{"formula": "wurtzite ZnS", "sg": "P63mc", "case": "Al substituting for Zn, 1 in 18", "xc": "LDA", "remark": "doubtful", "total spin magnetic moment of the cell [μB]": 0.003, "largest on-site spin moment [μB]": 0.000}
{"formula": "SnGe2SiO8", "sg": "P2", "case": "neutral Ge vacancy (site 2 of 2), 24-atom cell", "xc": "r2SCAN", "total spin magnetic moment of the cell [μB]": 4, "largest on-site spin moment [μB]": 0.681}
{"formula": "FeSi-type osmium monosilicide", "sg": "P2_13, #198", "case": "neutral silicon antisite on the osmium site (SiOs), 32-atom simulation cell", "xc": "r2SCAN", "total spin magnetic moment of the cell [μB]": 2, "largest on-site spin moment [μB]": 0.183}
{"formula": "InGaAlAs3", "sg": "P3m1", "case": "Zn substituting for Al (site 2 of 2), 25% Zn", "xc": "WC", "remark": "doubtful: a missing or small moment may come from starting with too little spin, or none", "total spin magnetic moment of the cell [μB]": 0.000, "largest on-site spin moment [μB]": 0.000}
{"formula": "Pb3ZrTi2O9", "sg": "P4mm, #99", "case": "gallium substitutional on lead (GaPb) (site 2 of 3), site fraction 1/6", "xc": "LDA", "remark": "doubtful", "total spin magnetic moment of the cell [μB]": 0.365, "largest on-site spin moment [μB]": 0.241}
{"formula": "2H-tin disulfide", "sg": "P-3m1, #164", "case": "antimony substitutional on tin (SbSn), site fraction 1/9", "xc": "PBE+D3(BJ)", "remark": "doubtful", "total spin magnetic moment of the cell [μB]": 0.479, "largest on-site spin moment [μB]": 0.072}
{"formula": "W3MoO12", "sg": "P4, #75", "case": "nitrogen substitutional on oxygen (NO) (site 4 of 6), 4.17% N doping", "xc": "AM05", "total spin magnetic moment of the cell [μB]": 1.003, "largest on-site spin moment [μB]": 0.507}
{"formula": "Mg5ZnO6", "sg": "C2/m, #12", "case": "nitrogen substitutional on oxygen (NO) (next to 5 Mg and 1 Zn), 16.7% N doping", "xc": "PBE", "remark": "doubtful: the moment doesn't fit the electron count, so bands are partly filled on this k-mesh", "total spin magnetic moment of the cell [μB]": 0.778, "largest on-site spin moment [μB]": 0.359}
{"formula": "zinc iodide", "case": "selenium substitutional on iodine (SeI) in a sheet, site fraction 1/24", "xc": "LDA", "total spin magnetic moment of the cell [μB]": 1, "largest on-site spin moment [μB]": 0.651}
{"formula": "cassiterite (tin dioxide)", "case": "nitrogen substitutional on oxygen (NO), 25% N-doped, under +3% (001) epitaxial strain", "xc": "PBEsol", "total spin magnetic moment of the cell [μB]": 1, "largest on-site spin moment [μB]": 0.309}
{"formula": "alpha-Si3N4", "sg": "P31c", "case": "Sb substituting for Si (site 2 of 2), 1 in 12", "xc": "r2SCAN", "total spin magnetic moment of the cell [μB]": 1, "largest on-site spin moment [μB]": 0.231}
{"formula": "orthorhombic strontium zirconate", "sg": "Pnma, #62", "case": "sodium substitutional on strontium (NaSr), 12.5% Na doping", "xc": "PBE", "remark": "doubtful: the moment doesn't fit the electron count, so bands are partly filled on this k-mesh", "total spin magnetic moment of the cell [μB]": 0.890, "largest on-site spin moment [μB]": 0.044}
{"formula": "Sc2Ge2Te5", "sg": "P-3m1", "case": "neutral H interstitial, 36-atom cell", "xc": "LDA (VWN)", "total spin magnetic moment of the cell [μB]": 1, "largest on-site spin moment [μB]": 0.330}
{"formula": "WMo3S8", "sg": "Imm2, #44", "case": "neutral missing molybdenum atom (VMo) (site 2 of 2), 24-atom simulation cell", "xc": "PBE+D3(BJ)", "remark": "doubtful: the moment doesn't fit the electron count, so bands are partly filled on this k-mesh", "total spin magnetic moment of the cell [μB]": 0.979, "largest on-site spin moment [μB]": 0.240}
{"formula": "Cd3HgTe4", "sg": "R3m, #160", "case": "arsenic substitutional on tellurium (AsTe) (site 1 of 4), site fraction 1/16", "xc": "PBE", "remark": "doubtful", "total spin magnetic moment of the cell [μB]": 0.130, "largest on-site spin moment [μB]": 0.014}
{"formula": "CsCl-type thallium iodide", "case": "neutral iodine self-interstitial (I_i), 32-atom simulation cell", "xc": "PBEsol", "remark": "doubtful", "total spin magnetic moment of the cell [μB]": 0.331, "largest on-site spin moment [μB]": 0.076}
{"formula": "gallium antimonide", "case": "neutral missing gallium atom (VGa), 32-atom simulation cell", "xc": "PBE", "remark": "doubtful: the moment doesn't fit the electron count, so bands are partly filled on this k-mesh", "total spin magnetic moment of the cell [μB]": 0.897, "largest on-site spin moment [μB]": 0.046}
{"formula": "silver iodide", "sg": "I-4m2, #119", "case": "tellurium substitutional on iodine (TeI), doped at 1 in 16, biaxially strained by +3% in the (001) plane", "xc": "PBE", "remark": "doubtful", "total spin magnetic moment of the cell [μB]": 0.353, "largest on-site spin moment [μB]": 0.055}
{"formula": "Cd2ZnTe3", "sg": "P3m1, #156", "case": "neutral missing cadmium atom (VCd) (site 1 of 2), 24-atom simulation cell", "xc": "PBE", "remark": "doubtful: the moment doesn't fit the electron count, so bands are partly filled on this k-mesh", "total spin magnetic moment of the cell [μB]": 0.740, "largest on-site spin moment [μB]": 0.059}
{"formula": "lanthanum yttrium oxide", "sg": "P3m1, #156", "case": "neutral missing yttrium atom (VY), 30-atom simulation cell", "xc": "PBEsol", "total spin magnetic moment of the cell [μB]": 3, "largest on-site spin moment [μB]": 0.448}
{"formula": "Zn8S7Se", "sg": "P3m1, #156", "case": "chlorine substitutional on sulfur (ClS) (site 2 of 7), 14.3% Cl doping", "xc": "PBEsol", "remark": "doubtful", "total spin magnetic moment of the cell [μB]": 0.225, "largest on-site spin moment [μB]": 0.066}
{"formula": "GeSiS4", "sg": "I-4", "case": "Ga substituting for Si, 1 in 5", "xc": "PBE", "total spin magnetic moment of the cell [μB]": 0.976, "largest on-site spin moment [μB]": 0.082}
{"formula": "Al3NPAs", "sg": "P3m1, #156", "case": "tellurium substitutional on phosphorus (TeP), site fraction 1/4", "xc": "r2SCAN", "remark": "doubtful", "total spin magnetic moment of the cell [μB]": 0.081, "largest on-site spin moment [μB]": 0.012}
{"formula": "Ge5SiN8", "sg": "I-4, #82", "case": "neutral nitrogen self-interstitial (N_i), 28-atom simulation cell", "xc": "r2SCAN+D3(BJ)-ATM", "total spin magnetic moment of the cell [μB]": 1, "largest on-site spin moment [μB]": 0.230}